{"formula": "SiC", "sg": "F-43m", "case": "interstitial N at the C core of the 90° Shockley partial, Burgers vector 1/6⟨112⟩, line along ⟨110⟩, glide plane (111), core structure: glide set, with the double-period reconstruction, one defect per 12.3 Å of line", "xc": "HSE06 on r²SCAN geometries", "remark": "the same calculation in r2SCAN missed its lab check in Si", "dislocation binding energy with the Fermi level at the middle of the band gap, positive if attractive, defect charge +1 in the bulk and 0 at the dislocation core [eV]": 4.41, "defect–dislocation interaction energy at defect charge q = +1, with attraction counted as positive [eV]": 4.25, "defect–dislocation interaction energy at defect charge q = 0, with attraction counted as positive [eV]": 4.42}
{"formula": "InP", "sg": "F4̄3m", "case": "Fe_In substitutional defect at a 30° Shockley partial with In core, Burgers vector 1/6⟨112⟩, line along ⟨110⟩, glide plane (111), core structure: glide set, with its core atoms paired along the line, one defect per 16.7 Å of line", "xc": "dielectric-dependent r²SCAN hybrid on r²SCAN geometries", "remark": "the same calculation in r2SCAN missed its lab check in Si; includes the potential of a charged line, which depends on the cell", "E_bind to the dislocation, positive when bound, EF at 65% of Eg from the valence band maximum, q_core = +1 and q_bulk = -1 [eV]": 0.54}
{"formula": "Si", "sg": "Fd-3m", "case": "interstitial Be at the Lomer edge dislocation, Burgers vector 1/2⟨110⟩, line along ⟨110⟩, glide plane (001), core structure: 5/7 ring, one defect per 15.4 Å of line", "xc": "HSE06 on r²SCAN geometries", "remark": "the same calculation in r2SCAN missed its lab check; may be much too strong, as the cell's other dislocations add to the shear; the clean core has a lower form, which was corrected for; the crystal between the cell's cores is strongly sheared", "dislocation binding energy with the Fermi level at the middle of the band gap, positive if attractive, defect charge +1 in the bulk and 0 at the dislocation core [eV]": 0.95, "defect–dislocation interaction energy at defect charge q = +2, with attraction counted as positive [eV]": 0.63, "defect–dislocation interaction energy at defect charge q = +1, with attraction counted as positive [eV]": 0.57, "defect–dislocation interaction energy at defect charge q = 0, with attraction counted as positive [eV]": 1.26}
{"formula": "GaAs", "sg": "F-43m", "case": "Ge on As's site at the Ga core of the 90° Shockley partial, Burgers vector 1/6⟨112⟩, line along ⟨110⟩, glide plane (111), core structure: glide set, with the double-period reconstruction, one defect per 16.0 Å of line", "xc": "dielectric-dependent r²SCAN hybrid on r²SCAN geometries", "remark": "the same calculation in r2SCAN missed its lab check in Si; includes the potential of a charged line, which depends on the cell", "dislocation binding energy with the Fermi level at the middle of the band gap, positive if attractive, defect charge -1 in the bulk and +1 at the dislocation core [eV]": 0.16}
{"formula": "Ta", "sg": "Im3̄m", "case": "iron replacing tantalum at the pure edge (1/2)⟨111⟩ dislocation, Burgers vector 1/2⟨111⟩, line along ⟨112⟩, glide plane (110), one defect per 8.0 Å of line", "xc": "PBEsol", "remark": "the same calculation in r2SCAN missed its lab check", "binding energy to the dislocation (positive = attractive) [eV]": 0.83}
{"formula": "AlN", "sg": "P63mc", "case": "Y on Al's site at the perfect basal screw dislocation, Burgers vector 1/3⟨11-20⟩, line along ⟨11-20⟩, core structure: shuffle set, in the middle of a six-membered ring, one defect per 12.4 Å of line", "xc": "HSE06 on r²SCAN geometries", "remark": "the same calculation in r2SCAN missed its lab check in Si", "defect–dislocation interaction energy, attraction counted as positive, Fermi energy 0.27 eV above the valence band edge [eV]": 2.05, "defect–dislocation interaction energy, attraction counted as positive, Fermi energy 5.28 eV above the valence band edge [eV]": 2.05}
{"formula": "AlAs", "sg": "F4̄3m", "case": "Fe_Al substitutional defect at a 30° Shockley partial with Al core, Burgers vector 1/6⟨112⟩, line along ⟨110⟩, glide plane (111), core structure: glide set, with its core atoms paired along the line, one defect per 16.1 Å of line", "xc": "HSE06 on r²SCAN geometries", "remark": "the same calculation in r2SCAN missed its lab check in Si; includes the potential of a charged line, which depends on the cell", "defect–dislocation interaction energy, attraction counted as positive, Fermi energy 0.86 eV above the valence band edge [eV]": 0.93, "defect–dislocation interaction energy, attraction counted as positive, Fermi energy 1.83 eV above the valence band edge [eV]": 0.12}
{"formula": "Ge", "sg": "Fd3̄m", "case": "Ge-site Fe impurity at the 30-degree Shockley partial dislocation, Burgers vector 1/6⟨112⟩, line along ⟨110⟩, glide plane (111), core structure: glide set, with its core atoms paired along the line, one defect per 16.1 Å of line", "xc": "r2SCAN", "remark": "this method missed its lab check in Si", "defect–dislocation interaction energy at defect charge q = -1, with attraction counted as positive [eV]": 0.62}
{"formula": "GaN", "sg": "P6₃mc", "case": "interstitial nickel at an undissociated basal-plane screw dislocation, Burgers vector 1/3⟨11-20⟩, line along ⟨11-20⟩, core structure: shuffle set, in the middle of a six-membered ring, one defect per 12.7 Å of line", "xc": "r2SCAN", "remark": "this method missed its lab check in Si", "defect–dislocation interaction energy, attraction counted as positive, Fermi energy 0.16 eV above the valence band edge [eV]": 2.06, "defect–dislocation interaction energy, attraction counted as positive, Fermi energy 2.15 eV above the valence band edge [eV]": 2.48}